Simulation summary

With DFT-r2SCAN, we obtain for Ag2In4Ni2Bi3Sb in C2 a mean separation ⟨d⟩ between bismuth and its 15 closest neighbors of 3.390 Å and a mean separation ⟨d⟩ between antimony and its 15 closest neighbors of 3.335 Å.